Calculated properties

r²SCAN+rVV10 run on a free-standing (101) film of 5 cation layers cut from polar orthorhombic (Pca21) HfO2, polar axis c, bare (remark: not checked against measurements; it may have no barrier to the lower form; only metastable) finished: mid-film polar displacement δz (cations relative to anions, z toward the positive face) = 0.074 Å